formula  case  theory  substitution energy E_sub [eV]
WZ GaAs  tantalum atom occupying a gallium lattice site, 1/24 substitution  PBEsol  2.55